AlN(10-10) with OH singly capping each uppermost Al and H singly capping each uppermost N, 4.3 OH per nm² of which are substituted by Br, 0.93 nm² cell
functional: r2SCAN+rVV10
remark: from a provisional projection; the starting surface has a lower form
mean ICOHP in the starting surface of the aluminum–nitrogen back bonds that remain intact, surface Al subsequently bonded to 1 added Br: -5.43 eV
back-bond strength as mean ICOHP after modification, intact Al–N bonds of surface Al bonded to 1 added Br: -5.38 eV